formula, case, theory, remark, result
non-crystalline In–Ga–Zn oxide with [In]:[Ga]:[Zn] = 1:1:2, metal with a share of the trapped electrons at an O vacancy holding one H (charge -1; with two electrons trapped on metals), HSE06 ΔSCF on r²SCAN geometries, not checked against measurements; a learned potential made the glass; most sites may ionize in a larger cell; some sites include a lasting rearrangement of the glass; most sites are probably less stable than at charge +1, "intersite spread in the chemical shift of the Zn 2p photoelectron binding energy (1σ, restricted to the 14 sites where that atom is Zn) 0.29 eV"
non-crystalline In–Ga–Zn oxide with [In]:[Ga]:[Zn] = 4:2:3, nearest metal to an H on metal at interstitial H (charge -1), r²SCAN ΔSCF, not checked against measurements; a learned potential made the glass; some sites include a lasting rearrangement of the glass; most sites probably have a lower form, "intersite spread in the chemical shift of the Zn 2p photoelectron binding energy (1σ, restricted to the 8 sites where that atom is Zn) 0.17 eV"
amorphous indium zinc oxide with an atomic In:Zn ratio of 1:3, nearest metal to an H on metal at an O vacancy holding two H (charge +2), HSE06 ΔSCF on r²SCAN geometries, not checked against measurements; a learned potential made the glass, "intersite spread in the chemical shift of the Zn 2p photoelectron binding energy (1σ, restricted to the 5 sites where that atom is Zn) 0.29 eV"
amorphous gallium zinc oxide with an atomic Ga:Zn ratio of 1:5, nearest metal to an H on metal at an O vacancy holding one H (charge -1; with two electrons trapped on metals), r²SCAN ΔSCF, not checked against measurements; a learned potential made the glass; some sites may ionize in a larger cell; some sites aren't minima in HSE06; most sites are probably less stable than at charge +1, "intersite spread in the chemical shift of the Zn 2p photoelectron binding energy (1σ, restricted to the 19 sites where that atom is Zn) 0.28 eV"